tetragonal SrCrF4 (strontium chromium fluoride) (space group I4/mcm); HSE06; cutoff MFP giving half of the total lattice thermal conductivity at 300 K by the BTE with the HSE06 hybrid functional: 25.7 nm; HSE06-BTE ratio of four-phonon to total scattering for heat-conducting modes at T = 300 K: 12.4 %
tetragonal Sr2Mn2OSe2F2 (space group I4/mmm); HSE06; cutoff MFP giving half of the total lattice thermal conductivity at 300 K by the BTE with the HSE06 hybrid functional: 3.9 nm; HSE06-BTE ratio of four-phonon to total scattering for heat-conducting modes at T = 300 K: 19.7 %
trigonal KZnGa3P4 (potassium zinc gallium phosphide) (space group P3m1); HSE06; cutoff MFP giving half of the total lattice thermal conductivity at 300 K by the BTE with the HSE06 hybrid functional: 33.9 nm; HSE06-BTE ratio of four-phonon to total scattering for heat-conducting modes at T = 300 K: 10.8 %
monoclinic Sr4BiO7 (strontium bismuth oxide) (space group P21); HSE06; cutoff MFP giving half of the total lattice thermal conductivity at 300 K by the BTE with the HSE06 hybrid functional: 20.5 nm; HSE06-BTE ratio of four-phonon to total scattering for heat-conducting modes at T = 300 K: 6.0 %
rhombohedral Eu2BN2Br (space group R-3m); HSE06; cutoff MFP giving half of the total lattice thermal conductivity at 300 K by the BTE with the HSE06 hybrid functional: 20.7 nm; HSE06-BTE ratio of four-phonon to total scattering for heat-conducting modes at T = 300 K: 26.6 %
orthorhombic AgNiCoO4 (silver nickel cobalt oxide) (space group Pnma); HSE06; cutoff MFP giving half of the total lattice thermal conductivity at 300 K by the BTE with the HSE06 hybrid functional: 9.0 nm; HSE06-BTE ratio of four-phonon to total scattering for heat-conducting modes at T = 300 K: 9.0 %
Gd2Si2O7 (space group P-1); HSE06; cutoff MFP giving half of the total lattice thermal conductivity at 300 K by the BTE with the HSE06 hybrid functional: 8.1 nm; HSE06-BTE ratio of four-phonon to total scattering for heat-conducting modes at T = 300 K: 10.2 %
monoclinic Sr3IrO6 (strontium iridium oxide) (space group P21/c); HSE06; cutoff MFP giving half of the total lattice thermal conductivity at 300 K by the BTE with the HSE06 hybrid functional: 17.3 nm; HSE06-BTE ratio of four-phonon to total scattering for heat-conducting modes at T = 300 K: 15.4 %; fraction of bulk lattice thermal conductivity retained at a grain size of 50 nm at 300 K (HSE06): 74 %
hexagonal VS (vanadium sulfide) (space group P63/mmc); HSE06; cutoff MFP giving half of the total lattice thermal conductivity at 300 K by the BTE with the HSE06 hybrid functional: 61.8 nm; HSE06-BTE ratio of four-phonon to total scattering for heat-conducting modes at T = 300 K: 6.3 %; increase in lattice thermal conductivity on isotopic purification at 300 K (HSE06): 0.5 %
rhombohedral La6RhO12 (lanthanum rhodium oxide) (space group R-3); HSE06; cutoff MFP giving half of the total lattice thermal conductivity at 300 K by the BTE with the HSE06 hybrid functional: 32.2 nm; HSE06-BTE ratio of four-phonon to total scattering for heat-conducting modes at T = 300 K: 6.8 %
triclinic Ni5Al6O14 (nickel aluminum oxide) (space group P-1); HSE06; cutoff MFP giving half of the total lattice thermal conductivity at 300 K by the BTE with the HSE06 hybrid functional: 86.3 nm; HSE06-BTE ratio of four-phonon to total scattering for heat-conducting modes at T = 300 K: 4.0 %
triclinic NiV2O6; HSE06; cutoff MFP giving half of the total lattice thermal conductivity at 300 K by the BTE with the HSE06 hybrid functional: 24.4 nm; HSE06-BTE ratio of four-phonon to total scattering for heat-conducting modes at T = 300 K: 7.9 %